crystal, case, functional, remark, result
low quartz (SiO₂), "pair made of a magnesium atom occupying a silicon lattice site and a hafnium atom occupying a silicon lattice site, lowest-energy structure taken separately for each charge", DD-r²SCAN, depends on the cell's size; not checked against measurements, "trace of the relaxation volume tensor for q = -1, EF at the VBM 30.6 Å³; relaxation volume at charge -1, Fermi level at the bottom of the conduction band 9.9 Å³"
unsupported 6-cation-layer (010) slab cleaved from ferroelectric o-HfO₂ (Pca21), "polar axis [001], H₂O-covered surfaces (4 H₂O/26 Å² each)", LDA on r²SCAN+rVV10 geometries, the same calculation in r2SCAN+rVV10 missed its lab check; the bare film is only metastable, reaction energy per H₂O taken up by the bare film (negative if exothermic) -1.638 eV
Al(111) (clean), "band of the symmetric C-H stretch of CH2 bonded to C and Ru (2 modes per cell) at the reacting site after the step Ru(dmbd)(CO)3 → Ru(dmbd)(CO)2* + CO* (dmbd = 2,3-dimethylbutadiene), computational cell 1.1 nm² in area", r²SCAN+rVV10, such values missed their lab check in r2SCAN+rVV10; the product may have lower forms, minimum harmonic wavenumber among the band's modes 3085 1/cm; highest harmonic frequency in the band 3107 1/cm
AlN, "pair made of a zinc atom occupying an aluminum lattice site and a calcium atom occupying an aluminum lattice site, Q = -1, S = 1/2, point group ~Cs", HSE06 hybrid DFT, -, total spin population on the Al atoms 0.00 electrons; total spin population on the Ca atoms 0.04 electrons; total spin population on the N atoms 0.94 electrons; total spin population on the Zn atoms 0.01 electrons